Calculated properties

Task: estimate the HSE06 result for LaMnNP (P4/nmm, no. 129) (magnetic moments reversed on every other (110) plane).
Answer: computed band gap 0.00 eV

Q: What does DD-RSH-CAM give for C$_{3}$H$_{4}$I$_{2}$O$_{2}$ (P2$_{1}$/c, no. 14) (under an applied pressure of 0.5 GPa)?
A: The computed band gap is 5.47 eV.

Q: What does RPA@r2SCAN give for the Li-Ti-Pt compound LiTiPt$_{2}$ (P4/mmm, no. 123) (remark: doubtful: it includes the strain energy of another functional's geometry)?
A: The formation energy is -0.81 eV/atom.

Task: estimate the GFN1-xTB (tight binding) result for Al$_{8}$P$_{7}$As (Fmm2, no. 42).
Answer: shear modulus (Hill average) 36.78 GPa, Young's modulus (Hill average) 93.75 GPa, Poisson's ratio (Hill average) 0.274, Vickers hardness (empirical estimate) 5.554 GPa, longitudinal speed of sound in a polycrystal 6.941 km/s and transverse speed of sound in a polycrystal 3.870 km/s

Q: What does PBEsol give for Sr4ZnCdGe4O2S12 (P-4) (remark: doubtful)?
A: The hole mass (harmonic mean over directions) is 2.285 m_e.

Task: estimate the LDA result for the Zr-V-Al compound Zr$_{2}$VAl$_{3}$ (R$\bar{3}$m, no. 166) (magnetic moments reversed on every other (0001) plane) (remark: doubtful: it includes the strain energy of another functional's geometry).
Answer: energy relative to the ferromagnetic start -22.17 meV per V atom

Q: What does PBEsol give for FeCo2Ga (P4/mmm) (remark: doubtful)?
A: The magnetocrystalline anisotropy (positive for an easy axis) is -0.058 meV/atom and the magnetocrystalline anisotropy per volume (positive for an easy axis) is -0.825 MJ/m³.

Task: estimate the CHGNet 0.3.0 (machine-learned potential) result for the silver zinc vanadium oxide AgZnVO$_{4}$ (I$\bar{4}$, no. 82).
Answer: shear modulus (Hill average) 4.55 GPa, Young's modulus (Hill average) 13.23 GPa, elastic constant C11 56.14 GPa, elastic constant C12 38.38 GPa, elastic constant C13 43.37 GPa and elastic constant C33 53.64 GPa

Q: What does LDA give for Ti$_{3}$Pd$_{3}$GeSi$_{2}$ (Imm2, no. 44)?
A: The computed band gap is 0.76 eV.

Q: What does HSE06 give for the lead mercury sulfide Pb$_{5}$HgS$_{6}$ (C2/m, no. 12) (+0.8% (001) biaxial strain) (remark: doubtful)?
A: The hole mass (harmonic mean over directions) is 0.480 m_e.

Task: estimate the HSEsol result for scandium oxide (Sc$_{2}$O$_{3}$) (C2/m, no. 12).
Answer: computed band gap 5.47 eV
Measurements on Sc2O3 (Ia-3) find a band gap of 6.0 eV (approximate).

Task: estimate the r2SCAN result for Nb7Co6 (R-3m) (+1% uniaxial strain along [1-100]).
Answer: lattice constant c 25.76 Å, density 9.067 g/cm³, mean distance to the nearest neighbour 2.527 Å, shortest distance from Nb to its first shell of neighbours 2.498 Å, longest distance from Nb to its first shell of neighbours 3.170 Å and mean transverse strain -0.257 %